Calculated properties

Within r2SCAN, GeSiO4 (space group I-4) is found to have an effective mass of electrons of 0.55 m_0.